formula, space group, method, net moment [μB/atom]
Ba3ZnSi3, "Imm2, No. 44", DFT (r2SCAN), 0.00
ScWO4, "P2/c, No. 13", r2SCAN+U, 0.00
SrP, "P-62m, No. 189", r2SCAN+rVV10, 0.00
Mg3Se2S, "Cc, No. 9", r2SCAN+rVV10, 0.00